DFT results

r2SCAN+SOC gives a (100) slab of orthorhombic Pt-Zn compound PtZn3 [Pmmn, no. 59] (d_slab = 4.4 Å) a density of states within about 0.2 eV of the Fermi level of 0.375 states/eV per atom.
mBEEF predicts that the (110) surface of Pt5Al [P4/mmm] (9.8 Å film) has a density of states within about 0.2 eV of the Fermi level of 0.981 states/eV per atom.
TASK gives Ti2TaMn3 [P4/mmm] a density of states within about 0.2 eV of the Fermi level of 0.865 states/eV per atom.
SOGGA gives a (100) slab of tetragonal palladium indium antimonide Pd7InSb2 [I4/mmm, no. 139] (d_slab = 8.0 Å) a density of states within about 0.2 eV of the Fermi level of 0.465 states/eV per atom.
vdW-DF2 predicts that a (101) slab of tetragonal Sc-Ru-In compound Sc5Ru4In [P4/mmm, no. 123] (d_slab = 12.6 Å) has a density of states within about 0.2 eV of the Fermi level of 0.742 states/eV per atom.
r2SCAN+SOC predicts that a (101) slab of tetragonal hafnium niobium silicide HfNb2Si2 [P4/mbm, no. 127] (d_slab = 10.8 Å) has a density of states within about 0.2 eV of the Fermi level of 0.514 states/eV per atom.
PBEsol gives a (100) slab of tetragonal W-Cr compound W4Cr5 [I4/mmm, no. 139] (d_slab = 8.9 Å) a density of states within about 0.2 eV of the Fermi level of 0.976 states/eV per atom.
LDA gives a (010) slab of orthorhombic Ca-Pd-Ag compound Ca6Pd5Ag [Cmmm, no. 65] (d_slab = 22.3 Å) (remark: doubtful) a density of states within about 0.2 eV of the Fermi level of 0.302 states/eV per atom.